First-principles data

According to PBEsol, a neutral Y vacancy in YNiBi (I-4m2) (under +2% of biaxial strain in the (001) plane, 24-atom cell) has an average nearest-neighbor outward relaxation at the defect site of 0.019 Å and a largest displacement of a host atom of 0.111 Å. According to PBEsol, a neutral Si-site vacancy (site 1 of 3) in Ni1 Pt9 Si5 (I-4m2, No. 119) (30-atom supercell) has an average nearest-neighbor outward relaxation at the defect site of -0.078 Å and a largest displacement of a host atom of 0.142 Å. According to r2SCAN, a neutral Pt-on-Ga antisite in Ga1 Pt1 V1 (Cmcm, No. 63) (24-atom supercell) has an average nearest-neighbor outward relaxation at the defect site of -0.004 Å and a largest displacement of a host atom of 0.152 Å. At the r2SCAN level, a neutral Se-on-P antisite in a sheet of P1 S2 Se1 Zn1 (30-atom supercell) (remark: doubtful: the cell, or its vacuum, may be too small for this result) shows an average nearest-neighbor outward relaxation at the defect site of 0.275 Å and a largest displacement of a host atom of 0.800 Å.